{"formula": "fluorinated anatase TiO2(101), with 5.2 terminal F and 5.2 bridging F per nm², after adsorbing 5.2 HF per nm²", "case": "1.16 nm² cell", "xc": "r2SCAN+rVV10", "remark": "a rebuilt layer, which a real surface needn't reach; from a provisional projection", "mean ICOHP for H-O pairs where the added H binds to 1 O [eV]": -9.57, "average H–O ICOBI of added H atoms coordinated to 1 O": 0.74}
{"formula": "α-MoO3(010) following HCl adsorption on the bare surface to θ = 3.1 nm⁻²", "case": "1.29 nm² cell", "xc": "r2SCAN+rVV10", "remark": "a rebuilt layer, which a real surface needn't reach; from a provisional projection; the slab may be too thin", "mean ICOHP for H-O pairs where the added H binds to 1 O [eV]": -8.87, "average H–O ICOBI of added H atoms coordinated to 1 O": 0.69}